Calculated properties

- AlBa$_{3}$LaO$_{8}$Si (Pc, no. 7), temperature: 300: DFT (r2SCAN) lattice thermal conductivity along the most conductive direction at room temperature (r2SCAN) 1.17 W/m·K, average lattice thermal conductivity κ$_{L}$ at room temperature without isotope scattering (Boltzmann transport equation, r2SCAN) 1.04 W/m·K, four-phonon contribution to the total scattering rate of heat-carrying phonons at room temperature (BTE, r2SCAN) 23.7 %, phonon mean free path at which the normalized cumulative κ$_{L}$ reaches 0.5 (BTE with r2SCAN, T = 300 K) 9.6 nm, phononic thermal conductivity κ$_{ph}$ parallel to the crystallographic a axis at room temperature from the BTE at the r2SCAN level 1.00 W/m·K, phonon thermal conductivity along b at room temperature from r²SCAN Boltzmann transport calculations 1.17 W/m·K
- BaCa2Ge3O9 (P-1), temperature: 300: DFT (r2SCAN) lattice thermal conductivity along the most conductive direction at room temperature (r2SCAN) 2.58 W/m·K, average lattice thermal conductivity κ$_{L}$ at room temperature without isotope scattering (Boltzmann transport equation, r2SCAN) 2.27 W/m·K, four-phonon contribution to the total scattering rate of heat-carrying phonons at room temperature (BTE, r2SCAN) 9.3 %, phonon mean free path at which the normalized cumulative κ$_{L}$ reaches 0.5 (BTE with r2SCAN, T = 300 K) 23.5 nm, phononic thermal conductivity κ$_{ph}$ parallel to the crystallographic a axis at room temperature from the BTE at the r2SCAN level 2.12 W/m·K, phonon thermal conductivity along b at room temperature from r²SCAN Boltzmann transport calculations 2.34 W/m·K
- monoclinic InO$_{4}$Ta: DFT (r2SCAN) lattice thermal conductivity along the most conductive direction at room temperature (r2SCAN) 16.04 W/m·K
- Ba$_{3}$Lu$_{2}$Mg$_{2}$O$_{11}$Zn$_{3}$ (F$\bar{4}$3m, no. 216), temperature: 300: DFT (r2SCAN) lattice thermal conductivity along the most conductive direction at room temperature (r2SCAN) 2.03 W/m·K, average lattice thermal conductivity κ$_{L}$ at room temperature without isotope scattering (Boltzmann transport equation, r2SCAN) 2.04 W/m·K, four-phonon contribution to the total scattering rate of heat-carrying phonons at room temperature (BTE, r2SCAN) 6.3 %, phonon mean free path at which the normalized cumulative κ$_{L}$ reaches 0.5 (BTE with r2SCAN, T = 300 K) 54.3 nm, phononic thermal conductivity κ$_{ph}$ parallel to the crystallographic a axis at room temperature from the BTE at the r2SCAN level 2.03 W/m·K, phonon thermal conductivity along b at room temperature from r²SCAN Boltzmann transport calculations 2.03 W/m·K
- LaMg2TaN4 (P3121), temperature: 300: DFT (r2SCAN) lattice thermal conductivity along the most conductive direction at room temperature (r2SCAN) 3.26 W/m·K, average lattice thermal conductivity κ$_{L}$ at room temperature without isotope scattering (Boltzmann transport equation, r2SCAN) 3.01 W/m·K, four-phonon contribution to the total scattering rate of heat-carrying phonons at room temperature (BTE, r2SCAN) 9.0 %, phonon mean free path at which the normalized cumulative κ$_{L}$ reaches 0.5 (BTE with r2SCAN, T = 300 K) 45.0 nm, phononic thermal conductivity κ$_{ph}$ parallel to the crystallographic a axis at room temperature from the BTE at the r2SCAN level 2.87 W/m·K, phonon thermal conductivity along b at room temperature from r²SCAN Boltzmann transport calculations 2.87 W/m·K
- La$_{2}$Mo$_{2}$NbO$_{12}$Tl (P$\bar{1}$, no. 2), temperature: 300: DFT (r2SCAN) lattice thermal conductivity along the most conductive direction at room temperature (r2SCAN) 1.14 W/m·K, average lattice thermal conductivity κ$_{L}$ at room temperature without isotope scattering (Boltzmann transport equation, r2SCAN) 0.95 W/m·K, four-phonon contribution to the total scattering rate of heat-carrying phonons at room temperature (BTE, r2SCAN) 22.5 %, phonon mean free path at which the normalized cumulative κ$_{L}$ reaches 0.5 (BTE with r2SCAN, T = 300 K) 2.6 nm, phononic thermal conductivity κ$_{ph}$ parallel to the crystallographic a axis at room temperature from the BTE at the r2SCAN level 1.13 W/m·K, phonon thermal conductivity along b at room temperature from r²SCAN Boltzmann transport calculations 1.07 W/m·K